## MgZnO2 (space group P3m1), wavelength: 589
hybrid DFT (HSE06) results
HSE06 refractive index at 589 nm: 1.77
birefringence Δn (λ = 589 nm, HSE06 bands): 0.001

## SrGa2As2 (space group P2/m, no. 10), wavelength: 589
hybrid DFT (HSE06) results
HSE06 refractive index at 589 nm: 3.86
birefringence Δn (λ = 589 nm, HSE06 bands): 0.127